| compound | case | theory | remark | result |
|---|---|---|---|---|
| Ta_4 cluster adsorbed on Ru(0001) | most stable structure located, not reacted with the substrate | RPBE | the same calculation in r2SCAN+rVV10 missed its lab check | binding energy per atom relative to isolated adatoms (positive = bound) -0.12 eV; energy to remove one atom from the cluster as an isolated adatom -0.24 eV; E_f/atom, referenced to the bulk metal 0.38 eV; Eb = (E_slab + n E_atom − E_cluster/slab)/n 7.09 eV; reaction energy for dissociation into adsorbed fragments of 2 and 2 atoms -0.12 eV |
| W_2 on hydroxylated α-Al2O3(0001) (15.3 bridging OH nm⁻²) | most stable structure located, not reacted with the substrate | HSE06+D3(BJ)//r2SCAN+rVV10 | the same calculation in r2SCAN+rVV10 missed its lab check; may include a change of the surface itself; rests on an intact structure that is metastable against reacting with the surface | binding energy per atom relative to isolated adatoms (positive = bound) 1.63 eV; energy to remove one atom from the cluster as an isolated adatom 3.25 eV; Eb = (E_slab + n E_atom − E_cluster/slab)/n 2.72 eV |
| a 2-atom Ru cluster on α-cristobalite SiO2(101) with 4.9 Si-CH3 per nm² | lowest form found, unreacted with the surface | HSE06+D3(BJ)//r2SCAN+rVV10 | the same calculation in r2SCAN+rVV10 missed its lab check; may include a change of the surface itself; rests on an intact structure that is metastable against reacting with the surface | binding energy per atom relative to isolated adatoms (positive = bound) 0.77 eV; energy to remove one atom from the cluster as an isolated adatom 1.55 eV; Eb = (E_slab + n E_atom − E_cluster/slab)/n 1.38 eV |
| 5-atom Ta cluster on TiN(111) capped by 1 ML O occupying the N sites of the following layer | most stable structure located, not reacted with the substrate | DFT (PBEsol) | the same calculation in r2SCAN+rVV10 missed its lab check; a larger cell may hold a lower, longer shape; rests on an intact structure that is metastable against reacting with the surface; a cluster reacted with the surface in this method; an idealized termination; the flat form isn't level | binding energy per atom relative to isolated adatoms (positive = bound) -0.12 eV; E_f/atom, referenced to the bulk metal 2.27 eV; Eb = (E_slab + n E_atom − E_cluster/slab)/n 6.66 eV; reaction energy for dissociation into adsorbed fragments of 3 and 2 atoms 3.48 eV |